First-principles data

1. ordered Al0.6Ga0.4N (I-4m2): GGA-PBEsol Debye temperature ΘD from the average sound velocity 755.0 K, directionally averaged hole effective mass (harmonic mean) 0.622 m_e
2. AlNbO4 (P2/c): r²SCAN Debye temperature ΘD from the average sound velocity 672.5 K
3. AlFeRuZr (F-43m): GGA-PBEsol Debye temperature ΘD from the average sound velocity 454.6 K
4. Ir3FeTa2 (Cmmm): GGA-PBEsol Debye temperature ΘD from the average sound velocity 386.8 K
5. CdAl2O4 (Imma), on the lattice of CdFe2O4: HSE03 Debye temperature ΘD from the average sound velocity 568.4 K
6. Mg5Pt6Al (Immm): GGA-PBEsol Debye temperature ΘD from the average sound velocity 331.5 K
7. SnAl2Te (I-42d): r²SCAN Debye temperature ΘD from the average sound velocity 269.1 K
8. YZn2SrTe4 (P2/m): r²SCAN Debye temperature ΘD from the average sound velocity 153.2 K
9. NbB4 (Immm): HSE06 Debye temperature ΘD from the average sound velocity 1021 K
10. InBPAs (Pmn21): GGA-PBEsol Debye temperature ΘD from the average sound velocity 408.5 K
11. Cs2CoSeSF (Cm): GGA-PBEsol (remark: doubtful: it relaxed to a cell whose proportions differ from the given one's by over 8%) Debye temperature ΘD from the average sound velocity 260.7 K
12. Ni4Pd3In3 (P2/m): r²SCAN Debye temperature ΘD from the average sound velocity 250.2 K
13. AgNb2 (Cmmm): GGA-PBEsol Debye temperature ΘD from the average sound velocity 305.0 K
14. Zn2UP2O10 (C2/m): GGA-PBEsol Debye temperature ΘD from the average sound velocity 382.3 K
15. ZnCdSeTe (Pmm2): PBEsol+D3(BJ)+U Debye temperature ΘD from the average sound velocity 199.0 K
16. AlAg6Co (P4/mmm): EAM (force field) Debye temperature ΘD from the average sound velocity 266.6 K